Simulation summary

compound  case  method  remark  result
amorphous InGaZnO4 generated with a cooling rate of 270 K/ps  O atom (bonded to 4 In at 2.18 to 2.27 Å), melt-quench model no. 8, without defects  r²SCAN  such values missed their lab check; a learned potential made the glass  quadrupole coupling C_Q of ¹⁷O -1.99 MHz; field-gradient asymmetry η 0.34
amorphous indium gallium zinc oxide with an atomic ratio of In:Ga:Zn = 2:2:1  O atom (of a hydroxyl; neighbours In at 2.16 Å (which has 5 O), In at 2.24 Å (6 O), In at 2.30 Å (6 O); H at 1.020 Å; 1.02 Å from the defect) at interstitial H (charge +1; as a hydroxyl; nearest metals In at 2.3 Å, In at 2.6 Å, In at 2.7 Å, In at 2.7 Å and Ga at 3.0 Å)  r²SCAN  such values missed their lab check; a learned potential made the glass; includes a lasting rearrangement of the glass; the sign means little, as η is near 1  quadrupole coupling C_Q of ¹⁷O 2.76 MHz; field-gradient asymmetry η 0.76
amorphous indium gallium zinc oxide with an atomic ratio of In:Ga:Zn = 1:1:4  O atom (bonded to 1 Ga and 3 Zn; 3.31 Å from the defect) at an O vacancy holding one H (charge -1; as H on metal; the missing O was bonded to 1 In, 1 Ga and 2 Zn; nearest metals Zn at 1.6 Å, In at 1.6 Å, Zn at 2.1 Å, Zn at 2.4 Å and Ga at 2.9 Å)  LAK on r²SCAN geometries  such values missed their lab check; a learned potential made the glass; it may ionize in a larger cell; metals trap two of the electrons, and in HSE06 such forms are almost never as stable as charge +1; the sign means little, as η is near 1  quadrupole coupling C_Q of ¹⁷O -2.21 MHz
amorphous indium gallium zinc oxide with an atomic ratio of In:Ga:Zn = 2:3:1  O atom (bonded to 2 In and 1 Ga; 3.16 Å from the defect) at an O vacancy holding one H (charge -1; as H on metal; the missing O was bonded to 1 In and 2 Ga; nearest metals Ga at 2.0 Å, In at 2.1 Å, Ga at 2.2 Å, Ga at 2.6 Å and Ga at 3.4 Å)  LAK on r²SCAN geometries  such values missed their lab check; a learned potential made the glass; it may ionize in a larger cell; metals trap two of the electrons, and in HSE06 such forms are almost never as stable as charge +1  quadrupole coupling C_Q of ¹⁷O 4.34 MHz
amorphous indium gallium zinc oxide with an atomic ratio of In:Ga:Zn = 1:1:2  O atom (bonded to 1 In, 1 Ga and 2 Zn; 3.44 Å from the defect) at an O vacancy holding two H (charge 0; as two H on metals; the missing O was bonded to 3 In and 1 Zn; nearest metals In at 2.1 Å, Zn at 2.3 Å, In at 2.5 Å, In at 2.6 Å and Zn at 3.4 Å)  LAK on r²SCAN geometries  such values missed their lab check; a learned potential made the glass; includes a lasting rearrangement of the glass  quadrupole coupling C_Q of ¹⁷O 1.83 MHz
amorphous indium gallium zinc oxide with an atomic ratio of In:Ga:Zn = 1:3:2  O atom (bonded to 1 Ga and 2 Zn at 1.82 to 1.97 Å), melt-quench model no. 7, without defects  r²SCAN with semicore states  such values missed their lab check; a learned potential made the glass  quadrupole coupling C_Q of ¹⁷O 4.67 MHz
amorphous indium gallium zinc oxide with an atomic ratio of In:Ga:Zn = 5:1:3  O atom (bonded to 3 In and 1 Zn; 3.06 Å from the defect) at an O vacancy (charge 0; the missing O was bonded to 3 In; nearest metals In at 2.0 Å, Zn at 2.2 Å, In at 2.4 Å, In at 2.5 Å and In at 2.9 Å)  r²SCAN  such values missed their lab check; a learned potential made the glass; the structure isn't a minimum in HSE06; it may ionize in a larger cell  quadrupole coupling C_Q of ¹⁷O 2.79 MHz; field-gradient asymmetry η 0.85
amorphous In-Ga-Zn oxide (In:Ga:Zn = 1:4:1)  O atom (bonded to 3 Ga; 3.88 Å from the defect) (the higher in coupling of 2 such) at interstitial H (charge +1; as a hydroxyl; nearest metals In at 2.4 Å, Ga at 2.5 Å, Ga at 2.6 Å, Ga at 2.8 Å and Ga at 3.0 Å)  r²SCAN  such values missed their lab check; a learned potential made the glass  quadrupole coupling C_Q of ¹⁷O 5.02 MHz; field-gradient asymmetry η 0.32
amorphous indium gallium zinc oxide with an atomic ratio of In:Ga:Zn = 2:1:1  O atom (bonded to 3 In; 3.48 Å from the defect) at an O vacancy (charge 0; the missing O was bonded to 2 In, 1 Ga and 1 Zn; nearest metals Ga at 1.7 Å, In at 2.0 Å, In at 2.2 Å, Zn at 2.2 Å and Zn at 3.1 Å)  r²SCAN  such values missed their lab check; a learned potential made the glass; it may ionize in a larger cell  quadrupole coupling C_Q of ¹⁷O 3.96 MHz; field-gradient asymmetry η 0.78
amorphous indium gallium zinc oxide with an atomic ratio of In:Ga:Zn = 3:1:2  O atom (bonded to 4 In; 2.66 Å from the defect) at interstitial H (charge -1; as a hydroxyl; nearest metals In at 2.3 Å, In at 2.4 Å, In at 2.4 Å, In at 2.8 Å and In at 2.9 Å)  LAK on r²SCAN geometries  such values missed their lab check; a learned potential made the glass; it may ionize in a larger cell; metals trap two of the electrons, and in HSE06 such forms are almost never as stable as charge +1  quadrupole coupling C_Q of ¹⁷O -2.57 MHz
amorphous oxide of In and Ga in the atomic ratio 3:1  O atom (bonded to 3 In and 1 Ga; 2.52 Å from the defect) at interstitial H (charge -1; as a hydroxyl; nearest metals Ga at 2.5 Å, Ga at 2.5 Å, In at 2.5 Å, In at 2.6 Å and In at 2.7 Å)  LAK on r²SCAN geometries  such values missed their lab check; a learned potential made the glass; metals trap two of the electrons, and in HSE06 such forms are almost never as stable as charge +1  quadrupole coupling C_Q of ¹⁷O -2.04 MHz
amorphous Ga2O3 (a-Ga2O3)  O atom (bonded to 3 Ga; 1.99 Å from the defect) at interstitial H (charge +1; as a hydroxyl; nearest metals Ga at 2.5 Å, Ga at 2.7 Å, Ga at 2.8 Å, Ga at 2.8 Å and Ga at 2.8 Å)  LAK on r²SCAN geometries  such values missed their lab check; a learned potential made the glass  quadrupole coupling C_Q of ¹⁷O 3.95 MHz
amorphous oxide of In and Zn in the atomic ratio 1:2  O atom (bonded to 2 In and 2 Zn; 3.97 Å from the defect) at interstitial H (charge +1; as a hydroxyl; nearest metals Zn at 2.3 Å, Zn at 2.4 Å, In at 2.4 Å, Zn at 2.4 Å and In at 2.8 Å)  LAK on r²SCAN geometries  such values missed their lab check; a learned potential made the glass  quadrupole coupling C_Q of ¹⁷O 3.23 MHz
amorphous indium gallium zinc oxide with an atomic ratio of In:Ga:Zn = 10:1:1  O atom (bonded to 3 In and 1 Zn; 3.72 Å from the defect) at interstitial H (charge +1; as a hydroxyl; nearest metals Ga at 2.4 Å, In at 2.6 Å, In at 2.9 Å, In at 3.1 Å and In at 3.3 Å)  r²SCAN  such values missed their lab check; a learned potential made the glass; includes a lasting rearrangement of the glass  quadrupole coupling C_Q of ¹⁷O 1.63 MHz; field-gradient asymmetry η 0.67
amorphous oxide of In and Ga in the atomic ratio 1:5  O atom (bonded to 3 Ga; 3.94 Å from the defect) at an O vacancy (charge +2; the missing O was bonded to 4 Ga; nearest metals Ga at 2.2 Å, Ga at 2.2 Å, Ga at 2.5 Å, Ga at 2.7 Å and Ga at 3.5 Å)  HSE06 on r²SCAN geometries  such values missed their lab check; a learned potential made the glass  quadrupole coupling C_Q of ¹⁷O 4.66 MHz
amorphous In-Ga-Zn oxide (In:Ga:Zn = 1:3:6)  O atom (bonded to 2 Ga and 1 Zn; 3.47 Å from the defect) at interstitial H (charge -1; as a hydroxyl; nearest metals Zn at 2.5 Å, Zn at 2.6 Å, Zn at 2.7 Å, Ga at 2.8 Å and Ga at 2.8 Å)  r²SCAN  such values missed their lab check; a learned potential made the glass; metals trap two of the electrons, and in HSE06 such forms are almost never as stable as charge +1  quadrupole coupling C_Q of ¹⁷O 4.46 MHz; field-gradient asymmetry η 0.58
amorphous In-Ga oxide (In:Ga = 1:1)  O atom (bonded to 1 In and 2 Ga; 3.72 Å from the defect) at an O vacancy holding two H (charge 0; as two H on metals; the missing O was bonded to 2 In and 1 Ga; nearest metals Ga at 1.9 Å, In at 2.1 Å, In at 2.2 Å, Ga at 3.6 Å and In at 3.7 Å)  HSE06 on r²SCAN geometries  such values missed their lab check; a learned potential made the glass  quadrupole coupling C_Q of ¹⁷O 7.24 MHz
amorphous oxide of Ga and Zn in the atomic ratio 1:1  O atom (bonded to 1 Ga and 2 Zn; 2.78 Å from the defect) at an O vacancy (charge +2; the missing O was bonded to 1 Ga and 3 Zn; nearest metals Ga at 2.5 Å, Zn at 2.6 Å, Zn at 2.7 Å, Zn at 2.8 Å and Ga at 3.6 Å)  r²SCAN  such values missed their lab check; a learned potential made the glass; includes a lasting rearrangement of the glass; the sign means little, as η is near 1  quadrupole coupling C_Q of ¹⁷O -5.12 MHz; field-gradient asymmetry η 0.98
amorphous indium gallium zinc oxide with an atomic ratio of In:Ga:Zn = 1:2:1  O atom (bonded to 1 In and 2 Ga; 3.37 Å from the defect) at interstitial H (charge -1; as a hydroxyl; nearest metals In at 2.5 Å, In at 2.6 Å, In at 2.6 Å, Ga at 2.9 Å and In at 3.0 Å)  LAK on r²SCAN geometries  such values missed their lab check; a learned potential made the glass; it may ionize in a larger cell; metals trap two of the electrons, and in HSE06 such forms are almost never as stable as charge +1; includes a lasting rearrangement of the glass  quadrupole coupling C_Q of ¹⁷O -4.07 MHz